With SevenNet-l3i5 (machine-learned potential), we obtain for Ni4GeSi3 (space group R3) a min. optical phonon freq. at Γ (imag. as negative) of 101.2 1/cm.
Calculations on a two-dimensional crystal of Bi$_{3}$SbTe$_{6}$ (ε$_{biax}$ = -1.2% in plane) with DFT-PBEsol yield an energy relative to the unstrained structure of 2.345 meV/atom and an avg. in-plane σ$_{2D}$ (tension > 0) of -0.909 N/m.